Simulation summary

Calculations on TaFeCo4 [F-43m] (on the lattice of HfFeCo4) with HSE yield an electronic density of states near the Fermi level (within about 0.2 eV) of 0.323 states/eV per atom, a spin polarisation in the vicinity of the Fermi level of 12.01 % and a largest local magnetic moment (spin contribution) of 3.319 μB.
With rev-vdW-DF2, we obtain for In2B3N4As [Imm2] (+4.5% biaxial strain in the (001) plane) (remark: doubtful: the k-mesh, or the interpolation on it, may be too coarse) an electronic density of states near the Fermi level (within about 0.2 eV) of 0.249 states/eV per atom.
Calculations on ordered ZrIrGa0.5Al0.5 [P-6m2] with HSE yield an electronic density of states near the Fermi level (within about 0.2 eV) of 0.407 states/eV per atom.
Calculations on AlGa4NAs4 [R3m] with rMS-RPBEl yield an electronic density of states near the Fermi level (within about 0.2 eV) of 0.030 states/eV per atom.